{"compound": "CH3CH2I* dissociation to CH2CH2I* + H* on F/Mo(110) with 10.7 F atoms/nm²", "system": "1.12 nm² cell", "method": "harmonic transition-state theory on optB88-vdW//rev-vdW-DF2", "remark": "the same calculation in rev-vdW-DF2 missed its lab check on clean surfaces' barriers; the layer rearranges into a higher form than its reference, and a lower one may exist; an adsorbed state may be short-lived; the layer has a lower arrangement that the search missed; the barrier may be too high, as the path starts above the reactants' lowest state", "log10 of the reverse rate constant in s⁻¹ at 300 °C, per site at unit coverages": 4.4}